formula  space group  system  theory  remark  distance from the P atom to its nearest neighbour, O (charge +3) [Å]  displacement of the P atom from the lattice site (charge +3) [Å]
IGZO  R3m, #160  P dopant on a Zn site (PZn)  DD-RSH-CAM  this charge state isn't settled  1.54  0.22